Computed values

With DFT (r2SCAN), we obtain for Ca2Ir3AuGa4 (P-4m2) an interband ε2 (3 eV) of 10 and an interband ε2 (5 eV) of 5.2.

Calculations on NbW3 (Immm) with DFT (r2SCAN) yield an elastic constant (C44) of 151 GPa, an elastic constant (C55) of 110 GPa and an elastic constant (C66) of 114 GPa.

With DFT (r2SCAN), we obtain for BaCaMg2Au4 (R-3m) a formation energy of -0.70 eV/atom.

With DFT (r2SCAN), we obtain for Sr2CaPt4Ga3 (P-4m2) a width of hyperbolic range of 0.00 eV and a mean interband ε2 from 800 to 2500 nm of 35.

Calculations on C12H9BrN2O (P-1) with r²SCAN+rVV10 yield an electrons per atom (filled shells, C 2p) of 2.7, a band centre from the valence band top (filled shells, C 2p) of -5.17 eV, an electrons per atom (filled shells, H 1s) of 0.7, a band centre from the valence band top (filled shells, H 1s) of -6.30 eV, an electrons per atom (filled shells, O 2p) of 4.7 and a band centre from the valence band top (filled shells, O 2p) of -3.22 eV.

With DFT (r2SCAN), we obtain for Sc6PdIn5 (Cmmm) a mean Bader basin volume (Sc) of 13.2 Å³, a mean Bader basin volume (Pd) of 28.1 Å³ and a mean Bader basin volume (In) of 30.2 Å³.

Calculations on ZnH2SBr2 (Cmc2_1) with r²SCAN+SOC yield a r2SCAN gap with the coupling of 3.29 eV.

Calculations on La6Co2Rh (P-31m) with r²SCAN+rVV10 yield a mean interband ε2 from 800 to 2500 nm of 34.

Calculations on Hf4ZrFe5 (P4/mmm) with DFT (r2SCAN) yield a formation energy of -0.11 eV/atom.

With DFT (r2SCAN), we obtain for Ba3NiC4 (C2/m) a formation energy of -0.16 eV/atom.

Calculations on argyrodite Li6O(PO4)Cl with r²SCAN shifted to the HSE06 gap yield a refractive index at long wavelengths of 1.61, an electronic permittivity of 2.58, a refractive index at 589 nm of 1.62, a Abbe number of 63, an onset of direct absorption at 1 per μm of 7.30 eV and a theoretical onset above band gap of 0.01 eV.

Calculations on NiPdPt2 (R-3m) with DFT (r2SCAN) yield a field gradient Vzz (Ni) of -1.31 ×10²¹ V/m², a field gradient's asymmetry (Ni) of 0.00, a quadrupole coupling size (Ni) of 5.14 MHz, a highest NQR line (Ni) of 2.57 MHz, a field gradient Vzz (Pd) of -2.83 ×10²¹ V/m² and a field gradient's asymmetry (Pd) of 0.00.

Calculations on CaMg2Au6 (Immm) with DFT (r2SCAN) yield an electrons per atom (filled shells, Au 5d) of 9.8 and a band centre from the Fermi level (filled shells, Au 5d) of -4.49 eV.

With DFT (r2SCAN), we obtain for Mg2Ni2Al (Immm) a plasma frequency of 5.96 eV, a rms Fermi velocity of 6.98 ×10⁵ m/s, a resistivity times mean free path of 10.3 ×10⁻¹⁶ Ω m², a lowest plasma frequency of 4.56 eV, a highest plasma frequency of 7.31 eV and a resistivity times mean free path along best axis of 7.11 ×10⁻¹⁶ Ω m².

With hybrid DFT (HSE06), we obtain for Ca2Cd2As3 (C2/m) a theoretical least direct gap of 0.98 eV and a theoretical band gap with spin-orbit coupling of 0.90 eV.

With DFT (r2SCAN), we obtain for Y2Pd2Ga (Immm) a states at the Fermi level of 0.53 per eV per atom.

With r²SCAN+SOC, we obtain for C10H16N2O7 (P1) a valence spin splitting of 0.00 meV and a conduction spin splitting of 0.00 meV.

Calculations on NiMn5O4(BO3)2 (Pmc2_1) with r²SCAN+U yield a magnetic moment of 0.00 μB/atom.

Calculations on Cs2BiInBr6 (P2_1/c) with r²SCAN+rVV10 yield a band centre from the valence band top (filled shells, In 5s) of -3.25 eV, an electrons per atom (filled shells, In 5p) of 1.0, an electrons per atom (filled shells, Br 4p) of 5.5 and a band centre from the valence band top (filled shells, Br 4p) of -3.23 eV.

Calculations on PdSnSe4 (P2/m) with r²SCAN+rVV10 yield a shear modulus of 21.2 GPa, a Young's modulus of 53.9 GPa, a Poisson ratio of 0.27, a density of 6.48 g/cm³, a hydrostatic bulk modulus of 26.8 GPa and a universal anisotropy index of 5.4.

Calculations on Mg2PdIn8 (P4/mmm) with DFT (r2SCAN) yield a colour CIELAB (L*) of 94, a colour CIELAB (a*) of 0.00, a colour CIELAB (b*) of 0.00 and a colour CIELAB (C*) of 0.00.

Calculations on La2Zn7Ga (P-4m2) with DFT (r2SCAN) yield an absorption of a small sphere in water (400 to 700 nm) of 19 μm²/μm³ and an absorption of a small sphere in water (700 to 1350 nm) of 5.8 μm²/μm³.

Calculations on Cs2IrCl5F (I4mm) with r²SCAN+rVV10 yield a hole mass (in the ab plane) of 4.4 m_e and a hole mass (along c) of 9.8 m_e.

Calculations on La5Sn2NTe (P4/mmm) with r²SCAN+rVV10 yield a states at the Fermi level of 0.86 per eV per atom.